According to SevenNet-l3i5 (machine-learned potential), TiVWNbO8 in Pmmm (remark: doubtful: it relaxed to a cell whose proportions differ from the given one's by over 8%) has a compression modulus of 208 GPa.